{"compound": "ZrMoN2", "space_group": "P63/mmc", "system": "(10-15) surface plane", "method": "DFT-r2SCAN", "surface energy γ [J/m2]": 1.22}